Computed values

r2SCAN + spin-orbit coupling predicts that MoCo2B4 (Immm) (r2SCAN structure, axes a < b < c) has a resistivity–mean free path product for transport along a, constant-λ approximation of 14.0 ×10⁻¹⁶ Ω m², a product of bulk resistivity and electron mean free path for current along b, with constant mean free path of 11.3 ×10⁻¹⁶ Ω m², a resistivity–mean free path product for transport along c, constant-λ approximation of 22.4 ×10⁻¹⁶ Ω m² and a ρ×λ figure of merit (constant mean free path, from the isotropic average of the conductivity tensor) of 14.7 ×10⁻¹⁶ Ω m². r2SCAN meta-GGA predicts that B1 tantalum(IV) carbide (r2SCAN structure) has a ρ₀λ product (constant mean free path approximation) of 6.99 ×10⁻¹⁶ Ω m². DFT (PBEsol) gives B1 lutetium monotelluride (r2SCAN structure) (remark: without dispersion, so weakly bound layers or chains may lie too far apart; the lattice has imaginary phonons at 295 K in one or more functionals) a ρ₀λ product (constant mean free path approximation) of 11.4 ×10⁻¹⁶ Ω m². HSE06 hybrid DFT predicts that CrB-type yttrium monosilicide (remark: not checked against measurements) has a resistivity–mean free path product for transport along a, constant-λ approximation of 56.6 ×10⁻¹⁶ Ω m², a product of bulk resistivity and electron mean free path for current along b, with constant mean free path of 33.9 ×10⁻¹⁶ Ω m², a resistivity–mean free path product for transport along c, constant-λ approximation of 8.18 ×10⁻¹⁶ Ω m² and a direction-averaged ρ₀λ product (constant mean free path approximation) of 17.7 ×10⁻¹⁶ Ω m².